First-principles data

cubic perovskite SrSiO3, barium atom occupying a strontium lattice site, substituted fraction x = 1/8
functional: r²SCAN
substitution energy E_sub: 1.52 eV

HfCl2Br2 in P2/c, No. 13, bismuth atom occupying a hafnium lattice site, substituted fraction x = 1/6
functional: optB88-vdW
remark: doubtful: it includes the strain energy of another functional's geometry
substitution energy E_sub: 5.77 eV

stannite Cu2HgSnTe4, chromium atom occupying a mercury lattice site, substituted fraction x = 1/4
functional: r²SCAN
substitution energy E_sub: 0.19 eV

Pa3P4 in I-43d, No. 220, chlorine atom occupying a phosphorus lattice site, substituted fraction x = 1/16
functional: OFR2
remark: doubtful: it includes the strain energy of another functional's geometry
substitution energy E_sub: 0.15 eV

Ga6P3AsSb2 in P3m1, No. 156, selenium atom occupying an antimony lattice site (site 2 of 2), substituted fraction x = 1/6
functional: r²SCAN
remark: doubtful
substitution energy E_sub: -0.33 eV

Ba2SiS4 in Ama2, No. 40, germanium atom occupying a silicon lattice site, substituted fraction x = 1/4
functional: GGA-PBEsol
substitution energy E_sub: 1.07 eV

In4GaAl3N8 in P3m1, No. 156, boron atom occupying an aluminum lattice site (site 3 of 3), substituted fraction x = 1/9
functional: LDA
remark: doubtful: it includes the strain energy of another functional's geometry
substitution energy E_sub: 3.20 eV

Mo4NiCuAl10 in Pmmm, No. 47, tin atom occupying an aluminum lattice site (next to 6 Al, 2 Cu and 4 Mo), substituted fraction x = 1/20
functional: SevenNet-0 (machine-learned potential)
substitution energy E_sub: 0.66 eV